Computed values

According to DFT (PBEsol), GaIn5PAs5 [#156] (+1.5% (0001) biaxial strain, out-of-plane dimension fixed) has a mean distance to the nearest neighbour of 2.591 Å, a shortest distance from P to its first shell of neighbours of 2.559 Å and a longest distance from P to its first shell of neighbours of 2.606 Å.
According to PET-OMat-S (machine-learned potential), Ce [P63/mmc] has an energy relative to the fcc structure of 77.74 meV/atom.
According to PBE+D3(BJ), ordered WSe1.25Te0.75 [#156] has a volume of 21.4 Å³/atom.
According to DFT (PBE), wurtzite manganese mononitride (remark: doubtful: it includes the strain energy of another functional's geometry) has an energy relative to the zinc blende structure of 67.66 meV/atom.